Compound, Space group, Functional, Result
trigonal GaAl₅, "P-3m1, No. 164", r2SCAN, nearest-neighbour Al–Al distance 2.80 Å; d_NN(Ga–Al) 2.82 Å
Cs2LaGdO4, P-3m1, r2SCAN, d_NN(Gd–O) 2.40 Å; d_NN(La–O) 2.45 Å; d_NN(Cs–O) 3.11 Å
K2Mg3Cl8, C2/m, r2SCAN+rVV10, d_NN(Mg–Cl) 2.46 Å; d_NN(K–Cl) 3.03 Å
tetragonal RhIrTaO₆, "P4₂nm, No. 102", r2SCAN, d_NN(Ir–O) 1.96 Å; d_NN(Ta–O) 1.97 Å; d_NN(Rh–O) 2.00 Å
monoclinic Ca₂RhGe₂, "C2/m, No. 12", r2SCAN, d_NN(Rh–Ge) 2.46 Å; nearest-neighbour Ge–Ge distance 2.60 Å; d_NN(Ca–Ge) 2.97 Å
tetragonal VNi₁₅Si₄, "P4/mmm, No. 123", r2SCAN, d_NN(Ni–Si) 2.42 Å; nearest-neighbour Ni–Ni distance 2.45 Å; d_NN(V–Ni) 2.46 Å
tetragonal Sc₆C₂Bi₃, "I4/mmm, No. 139", r2SCAN, d_NN(Sc–C) 2.10 Å; d_NN(Sc–Bi) 3.05 Å
C7H10N2O6, C2/c, r2SCAN+rVV10, d_NN(H–N) 1.02 Å; d_NN(H–O) 1.02 Å; d_NN(C–H) 1.09 Å; d_NN(C–O) 1.22 Å
rhombohedral Pu₂Br₄Cl, "R-3m, No. 166", r2SCAN+rVV10, d_NN(Pu–Cl) 2.74 Å; d_NN(Pu–Br) 3.05 Å
MgPt4, I4/m, r2SCAN, d_NN(Mg–Pt) 2.76 Å
Lu3Co11B4, P6/mmm, r2SCAN, d_NN(Co–B) 2.03 Å; nearest-neighbour Co–Co distance 2.40 Å; d_NN(Lu–Co) 2.85 Å
tetragonal La₂Au₄Al₃Si, "P-4m2, No. 115", r2SCAN, d_NN(Au–Al) 2.56 Å; d_NN(Au–Si) 2.56 Å; d_NN(La–Al) 3.38 Å
Ti2PdPtCu2Ga2, P-4m2, r2SCAN, d_NN(Cu–Ga) 2.63 Å; d_NN(Pd–Ga) 2.63 Å; d_NN(Ti–Cu) 2.64 Å; d_NN(Ti–Pt) 2.64 Å
monoclinic Rb₃VO(CO₃)(O₂)₂, "Cm, No. 8", r2SCAN, d_NN(C–O) 1.26 Å; nearest-neighbour O–O distance 1.45 Å; d_NN(V–O) 1.62 Å; d_NN(Rb–O) 2.80 Å
triclinic CuMg₂(PO₄)₂, "P-1, No. 2", r2SCAN, d_NN(P–O) 1.51 Å; d_NN(Cu–O) 1.91 Å; d_NN(Mg–O) 1.99 Å
tetragonal SrYMg₂, "P4/mmm, No. 123", r2SCAN, d_NN(Sr–Mg) 3.45 Å; d_NN(Y–Mg) 3.45 Å